First-principles data

non-spin-polarized r2SCAN+rVV10//rev-vdW-DF2 gives the reaction SiH3Br* → SiH3* + Br* on ScSi(010) (remark: the same calculation in rev-vdW-DF2 missed its lab check; these minima needn't be the lowest) a forward energy barrier measured from the nearest reactant-side minimum along the reaction path of 0.016 eV and a reverse barrier height measured from the first local minimum past the saddle point of 0.534 eV.

non-spin-polarized r2SCAN+rVV10//rev-vdW-DF2 gives the reaction RuO2* → RuO* + O* on RuAl(110) (remark: the same calculation in rev-vdW-DF2 missed its lab check; these minima needn't be the lowest) a forward energy barrier measured from the nearest reactant-side minimum along the reaction path of 0.166 eV and a reverse barrier height measured from the first local minimum past the saddle point of 0.009 eV.

non-spin-polarized r2SCAN+rVV10//rev-vdW-DF2 predicts that the reaction N(CH3)2* → CH3NCH2* + H* on D023-ZrAl3(110) (remark: the same calculation in rev-vdW-DF2 missed its lab check; these minima needn't be the lowest) has a forward energy barrier measured from the nearest reactant-side minimum along the reaction path of 1.673 eV and a reverse barrier height measured from the first local minimum past the saddle point of 0.032 eV.

non-spin-polarized r2SCAN+rVV10//rev-vdW-DF2 predicts that the loss of one H atom from adsorbed CH2C(OH)CHCO to the Rh(100) surface, leaving CH2C(O)CHCO* and H* (remark: the same calculation in rev-vdW-DF2 missed its lab check; these minima needn't be the lowest) has a forward energy barrier measured from the nearest reactant-side minimum along the reaction path of 0.496 eV and a reverse barrier height measured from the first local minimum past the saddle point of 1.154 eV.